| Compound | Symmetry | System | Theory | Remark | Result |
|---|---|---|---|---|---|
| BaCaFeNbO6 | F-43m, cubic | - | CHGNet 0.3.0 (machine-learned potential) | not the ground state | lowest optical phonon at the zone centre (negative if imaginary) -178.0 cm⁻¹ |
| Li2Sr | Fd-3m, cubic | - | PET-OMat-S (machine-learned potential) | - | lowest optical phonon at the zone centre (negative if imaginary) 87.25 cm⁻¹ |
| Co2PtNi | C2/m, monoclinic | - | MACE-MPA-0 (machine-learned potential) | - | lowest optical phonon at the zone centre (negative if imaginary) 108.6 cm⁻¹ |
| SrBeS4 | P21/c, monoclinic | - | PET-MAD-S 1.6 (machine-learned potential) | doubtful: it relaxed to a cell whose proportions differ from the given one's by over 8% | lowest optical phonon at the zone centre (negative if imaginary) -57.77 cm⁻¹ |
| SbAs | R3m, rhombohedral | [11-20], [0001] shear strain component = +3% | GGA-PBEsol | - | lowest optical phonon at the zone centre (negative if imaginary) 107.8 cm⁻¹ |
| Ba2RuTaO6 | Fm-3m, cubic | - | MACE-MPA-0 (machine-learned potential) | - | lowest optical phonon at the zone centre (negative if imaginary) 116.0 cm⁻¹ |
| SbFe3O6 | R3, rhombohedral | - | PET-OMat-S (machine-learned potential) | - | lowest optical phonon at the zone centre (negative if imaginary) 138.0 cm⁻¹ |
| PbTiO2Se | P4/mmm | on the lattice of PbTiO2S | DFT-LDA | - | lowest optical phonon at the zone centre (negative if imaginary) -210.2 cm⁻¹ |
| Al5PAs4 | I-4 | - | GGA-PBEsol | - | lowest optical phonon at the zone centre (negative if imaginary) 110.8 cm⁻¹ |
| GaAs | P63mc, hexagonal | at the lattice parameters of GaP | GGA-PBEsol | - | lowest optical phonon at the zone centre (negative if imaginary) 33.67 cm⁻¹ |
| GaAlP2 | P3m1 | at 2 GPa | GFN1-xTB (tight binding) | - | lowest optical phonon at the zone centre (negative if imaginary) 80.03 cm⁻¹ |
| beta′-MgAg | - | (111) biaxial strain, ε = +0.75% | SevenNet-0 (machine-learned potential) | - | lowest optical phonon at the zone centre (negative if imaginary) 166.6 cm⁻¹ |
| Sc3In2N5 | I4/mmm | - | GGA-PBE | - | lowest optical phonon at the zone centre (negative if imaginary) 103.2 cm⁻¹ |
| Ru3Ni | P-6m2, hexagonal | (0001) biaxial strain, ε = +2% | GGA-PBE | - | lowest optical phonon at the zone centre (negative if imaginary) 124.0 cm⁻¹ |
| Cd6SSe2Te3 | C2/m, monoclinic | - | PET-OMat-S (machine-learned potential) | - | lowest optical phonon at the zone centre (negative if imaginary) -39.83 cm⁻¹ |
| PbBi2TiO6 | R3 | - | MACE-MPA-0+D3(BJ) (machine-learned potential) | - | lowest optical phonon at the zone centre (negative if imaginary) 69.51 cm⁻¹ |
| BaAl2TiO6 | R32 | - | SevenNet-l3i5 (machine-learned potential) | - | lowest optical phonon at the zone centre (negative if imaginary) -305.1 cm⁻¹ |
| VWCN | P3m1, trigonal | - | GGA-PBEsol | - | lowest optical phonon at the zone centre (negative if imaginary) 248.8 cm⁻¹ |
| HgZn3Se2Te2 | Pmm2, orthorhombic | - | PET-MAD-S 1.6+D3(BJ) (machine-learned potential) | - | lowest optical phonon at the zone centre (negative if imaginary) 25.96 cm⁻¹ |
| Rb2Ca2AsSb | P4mm, tetragonal | (001) biaxial strain, ε = +1% | MACE-MPA-0 (machine-learned potential) | - | lowest optical phonon at the zone centre (negative if imaginary) 47.67 cm⁻¹ |
| wurtzite MgTe | - | biaxially strained by +2% in the (0001) plane, cell otherwise fixed | GGA-PBE | - | lowest optical phonon at the zone centre (negative if imaginary) 42.27 cm⁻¹; mean electronic relative permittivity 5.487 |
| CsAgO | I4/mmm | -2% biaxial strain in the (001) plane | GGA-PBE | - | lowest optical phonon at the zone centre (negative if imaginary) 32.49 cm⁻¹ |
| Sb2AlAs3 | I-4m2, tetragonal | - | PBE+D3(BJ) | - | lowest optical phonon at the zone centre (negative if imaginary) -26.20 cm⁻¹ |
| SnSi4C5 | I-4, tetragonal | - | PET-MAD-S 1.6 (machine-learned potential) | - | lowest optical phonon at the zone centre (negative if imaginary) 230.7 cm⁻¹ |
| AgScSSe | Cc, monoclinic | - | PET-OMat-S (machine-learned potential) | - | lowest optical phonon at the zone centre (negative if imaginary) 27.96 cm⁻¹ |
| Bi2Te3 | R-3m | -0.8% biaxial strain in the (0001) plane | DFT-LDA | - | lowest optical phonon at the zone centre (negative if imaginary) 43.51 cm⁻¹ |
| wurtzite InAs | - | - | MACE-MPA-0 (machine-learned potential) | - | lowest optical phonon at the zone centre (negative if imaginary) 46.90 cm⁻¹ |
| MgZnSe2 | P3m1, trigonal | - | SevenNet-l3i5+D3(BJ) (machine-learned potential) | - | lowest optical phonon at the zone centre (negative if imaginary) 44.00 cm⁻¹ |
| CaMg2PBi | P3m1 | +2.4% biaxial strain in the (11-20) plane | MACE-MPA-0+D3(BJ) (machine-learned potential) | - | lowest optical phonon at the zone centre (negative if imaginary) 97.68 cm⁻¹ |
| Li2CuSb | F-43m, cubic | (001) biaxial strain, ε = -1% | revPBE | - | lowest optical phonon at the zone centre (negative if imaginary) 115.2 cm⁻¹ |
| InBNSb | P3m1 | - | GGA-PBEsol | - | lowest optical phonon at the zone centre (negative if imaginary) 64.05 cm⁻¹ |
| CdZn7S8 | P3m1, trigonal | [0001], [1-100] shear strain component = +3.6% | GGA-PBE | - | lowest optical phonon at the zone centre (negative if imaginary) 28.96 cm⁻¹; mean electronic relative permittivity 6.004; long-wavelength refractive index (mean over directions) 2.450 |